DFT results

With DD-PBE0, we obtain for F on O's site in amorphous InGaZnO4 (cooled at 3 K/ps) (at an O site originally bonded to Ga at 1.82 Å, Zn at 1.91 Å, In at 2.07 Å, Fermi level at the conduction band minimum, against ½F2 and ½O2) (remark: a learned potential made the glass; not checked against measurements; one site in one model; the ion has left its site, so it's more like an interstitial near a neutral vacancy; includes a lasting rearrangement of the glass) a formation energy (charge -1) of 0.38 eV. With PBEsol on r²SCAN geometries, we obtain for the Vac_Hf× defect in Hf in P6₃/mmc (remark: not checked against measurements) a formation energy of 2.35 eV. Calculations on SiIN(C(CH₃)(NCH(CH₃)₂))(CH(CH₃)₂)* on Ni/Si-terminated NiSi(111) with r²SCAN+rVV10//rev-vdW-DF2 (remark: the same calculation in rev-vdW-DF2 missed its lab check; the surface itself rearranges) yield a formation energy (against CH4(g), NH3(g), SiH4(g), HI(g) and H2(g)) of 3.99 eV. Calculations on interstitially incorporated H close to where the SiO₂ film meets the Si(001) substrate in model 2 (0.1 Å into the Si from interface 2, bonded to 2 Si at charge +1, bonded to 1 Si at charge -1, Fermi level at the VBM of Si, against H2 molecules) with DFT-r2SCAN (remark: one site in one model; its depth differs with its charge; not checked against measurements) yield a formation energy (charge -1) of 1.72 eV. Calculations on atomic Ti adsorbed on Si-terminated C49-TiSi2(021) (axes a < c < b) with RPBE//rev-vdW-DF2 (remark: the same calculation in rev-vdW-DF2 missed its lab check) yield a formation energy (against Ti(s)) of -0.49 eV. Calculations on N on O's site in amorphous In-Zn oxide (In:Zn = 1:2) (at an O site originally bonded to Zn at 1.95 Å, Zn at 2.03 Å, In at 2.12 Å, In at 2.51 Å, Fermi level at the conduction band minimum, against ½N2 and ½O2) with DFT-HSE06 (remark: a learned potential made the glass; not checked against measurements, and a related check on crystals missed; a single hole may be bound too weakly; one site in one model) yield a formation energy (charge 0) of 4.66 eV. Calculations on SiF2I adsorbed on Si-terminated NiSi2(111) with r²SCAN+rVV10//rev-vdW-DF2 (remark: the same calculation in rev-vdW-DF2 missed its lab check) yield a formation energy (against HF(g), SiH4(g), HI(g) and H2(g)) of -4.22 eV. With r²SCAN+rVV10//rev-vdW-DF2, we obtain for WI2 adsorbed on W(110) (remark: the same calculation in rev-vdW-DF2 missed its lab check; a bond is so stretched that an adsorbate may be little more than its pieces; some starts fell apart, so it may be short-lived) a formation energy (against W(s), HI(g) and H2(g)) of -3.81 eV. Calculations on an O vacancy near the interface of amorphous HfO2 on amorphous In3GaZn2O8 (0.4 Å into the amorphous HfO2 from interface 1, at a site bonded to 2 Hf + 1 In + 1 Zn, Fermi level at the VBM of amorphous In3GaZn2O8, against O2 molecules) with HISS (remark: one site in one model; includes a wider rearrangement of the stack; not converged with the cell's size; a lower structure may be missing; not checked against measurements) yield a formation energy (charge +2) of -0.99 eV. With optB88-vdW//rev-vdW-DF2, we obtain for cyclo[C(C(C)(CH))CHCHC(CH2)CHCH] adsorbed on Ru(0001) (remark: the same calculation in rev-vdW-DF2 missed its lab check) a formation energy (against CH4(g) and H2(g)) of 8.83 eV. Calculations on substitutional F on the O site in amorphous Ga-Zn-O (Ga:Zn = 5:1) (on a threefold O site with Ga neighbors at 1.82, 1.84 and 1.95 Å in the pristine host, Fermi energy at the conduction band edge, with respect to ½F₂ and ½O₂) with HISS (remark: a learned potential made the glass; not checked against measurements; one site in one model; may include the glass's own relaxation) yield a formation energy (charge +1) of 1.02 eV. With optB88-vdW//rev-vdW-DF2, we obtain for Ir(C₂H₄)(ads) on Ir(211) (remark: the same calculation in rev-vdW-DF2 missed its lab check) a formation energy (against Ir(s), CH4(g) and H2(g)) of 0.79 eV. Calculations on a-In-Zn-O (In:Zn = 5:1) containing an O_i defect (at a site where it rests at charge 0 as a peroxide ion, with O bonded to In at 2.19 Å, In at 2.26 Å, In at 2.37 Å, and O bonded to In at 2.18 Å, Zn at 2.20 Å, In at 2.23 Å, Fermi level at the conduction band minimum, against ½O2) with DFT-r2SCAN (remark: a learned potential made the glass; not checked against measurements, and a related check on crystals missed; one site in one model) yield a formation energy (charge 0) of 0.57 eV and a formation energy (charge -2) of -0.27 eV. With DFT-HSE06, we obtain for two H sitting in one O vacancy of amorphous In-Ga oxide having In:Ga = 2:1 (mean over sites, E_F = E_CBM, vs. ½O₂ and ½H₂) (remark: a learned potential made the glass; not checked against measurements) a formation energy (charge +2) of 2.27 eV and a formation energy (charge 0) of 4.05 eV. Calculations on C₂H₅(ads) on Rh(111) with optB88-vdW//rev-vdW-DF2 (remark: the same calculation in rev-vdW-DF2 missed its lab check) yield a formation energy (against CH4(g) and H2(g)) of 0.91 eV. Calculations on Me-amd adsorbed on Al/Ni-terminated NiAl(110) precovered with 5.3 Al(CH3) per nm² (0.94 nm² cell, Me-amd: N,N'-dimethylacetamidinate) with RPBE//rev-vdW-DF2 (remark: the same calculation in rev-vdW-DF2 missed its lab check on clean surfaces; an adsorbed state may be short-lived) yield a formation energy (against CH4(g), NH3(g) and H2(g)) of 7.11 eV and a change in adsorption energy from the clean surface (positive if weaker) of 2.05 eV. With optB88-vdW//rev-vdW-DF2, we obtain for CH₂CHC adsorbed on the Al/Sc termination of Al₃Sc(111) (remark: the same calculation in rev-vdW-DF2 missed its lab check) a formation energy (against CH4(g) and H2(g)) of 3.26 eV. Calculations on chlorine interstitial (Cl_i) in a-In-Ga-Zn-O with In:Ga:Zn = 2:1:2 (at a site where it rests at charge -1 as a chloride ion, with Cl bonded to Zn at 2.42 Å, In at 2.62 Å, In at 2.72 Å, Zn at 2.84 Å, Fermi level at the conduction band minimum, against ½Cl2) with HISS (remark: a learned potential made the glass; not checked against measurements; one site in one model) yield a formation energy (charge -1) of -1.49 eV. Calculations on F occupying the oxygen site in amorphous 1:1:2 In-Ga-Zn oxide (at an O site with original bond lengths of 1.86 and 1.88 Å (Ga–O) and 1.99 Å (Zn–O), E_F at the CBM, relative to ½F₂ and ½O₂) with DD-PBE0 (remark: a learned potential made the glass; not checked against measurements; one site in one model) yield a formation energy (charge +1) of -0.34 eV. Calculations on CH₃CH₂CH₂(ads) on RuAl(100) with Al termination with RPBE//rev-vdW-DF2 (remark: the same calculation in rev-vdW-DF2 missed its lab check) yield a formation energy (against CH4(g) and H2(g)) of 2.04 eV. With optB88-vdW//rev-vdW-DF2, we obtain for Pt(CH3)2 adsorbed on Pt(111) (remark: the same calculation in rev-vdW-DF2 missed its lab check) a formation energy (against Pt(s), CH4(g) and H2(g)) of 1.27 eV. With r²SCAN+rVV10//rev-vdW-DF2, we obtain for atomically adsorbed titanium on the silicon-terminated (210) face of TiSi (indexed with b < c < a) (remark: the same calculation in rev-vdW-DF2 missed its lab check) a formation energy (against Ti(s)) of 0.99 eV. With DFT-r2SCAN, we obtain for substitutional F on the O site in amorphous In-Ga-O (In:Ga = 1:2) (at an O site with original bond lengths of 1.81 and 1.86 Å (Ga–O) and 2.06 Å (In–O), E_F at the CBM, relative to ½F₂ and ½O₂) (remark: a learned potential made the glass; not checked against measurements; one site in one model) a formation energy (charge +1) of -0.43 eV. With r²SCAN+rVV10//rev-vdW-DF2, we obtain for Mo((CH3)3CN)2(CH3NCH2)(N(CH3)2) adsorbed on Si-terminated Mo5Si3(110) (remark: the same calculation in rev-vdW-DF2 missed its lab check) a formation energy (against Mo(s), CH4(g), NH3(g) and H2(g)) of 10.00 eV.